First-principles data

Compound	Space group	Theory	Remark	Result
trigonal Ti₃MoAl₂	P3̄m1, no. 164	EAM (force field)	without LO-TO splitting	maximum zone-center phonon frequency (no LO-TO splitting) 272 cm-1
monoclinic Ca₃Cu₂Ga₉	C2/m, no. 12	SOGGA	-	near-Fermi-level density of states (DOS, window half-width ≈ 0.4 eV) 0.265 states/eV per atom